{"formula": "Hf4InGaN2", "sg": "P-6m2", "case": "(11-20) surface, 8.0 Å film", "xc": "optB88-vdW", "calculated bandgap energy [eV]": 0.00}
{"formula": "(0 0 1)-oriented Ba3Si2As4 surface", "sg": "C2/c, no. 15", "case": "12.9 Å film", "xc": "HISS+SOC", "calculated bandgap energy [eV]": 1.56}
{"formula": "CaCu2Zn2 intermetallic", "sg": "I4/mmm, no. 139", "case": "(1 0 0) surface, 4.1 Å film", "xc": "HSE06 hybrid DFT", "calculated bandgap energy [eV]": 0.00}
{"formula": "(0001)-oriented Zr3NO surface", "sg": "R-3, no. 148", "case": "20.8 Å film", "xc": "SOGGA", "calculated bandgap energy [eV]": 0.00}
{"formula": "strontium indium oxide Sr2In2O5", "sg": "C2/m, no. 12", "case": "(1 0 0) surface, 14.4 Å film", "xc": "HSEsol", "calculated bandgap energy [eV]": 2.60}
{"formula": "V2W intermetallic", "sg": "P6_3/mmc, no. 194", "xc": "HSE06 hybrid DFT", "calculated bandgap energy [eV]": 0.00}
{"formula": "scandium iron carbide Sc2FeC2", "sg": "C2/m, no. 12", "case": "(0 0 1) surface, 10.8 Å film", "xc": "HSE06 hybrid DFT", "calculated bandgap energy [eV]": 0.00}
{"formula": "BaAuNiSn2 intermetallic", "case": "film, in (100) orientation,, about 9 Å thick (on the ordered crystal's own axes), with In for the outermost Sn", "xc": "HSE12s", "calculated bandgap energy [eV]": 0.00}
{"formula": "VSiTe", "sg": "P4/nmm, no. 129", "case": "two-dimensional crystal, 2 layers", "xc": "rVV10", "calculated bandgap energy [eV]": 0.00}
{"formula": "beryllium copper iodide BeCu2I4", "sg": "I-42m, no. 121", "case": "(1 0 1) surface, 15.8 Å film", "xc": "HSE06 hybrid DFT", "calculated bandgap energy [eV]": 3.87}
{"formula": "Co2Te2ClBr", "sg": "Pmm2, no. 25", "case": "two-dimensional crystal, 2 layers", "xc": "DFT-LDA", "calculated bandgap energy [eV]": 0.00}
{"formula": "MgScAu2", "sg": "Fm-3m", "case": "(110) surface, 11.7 Å film", "xc": "HSE06 hybrid DFT", "calculated bandgap energy [eV]": 0.00}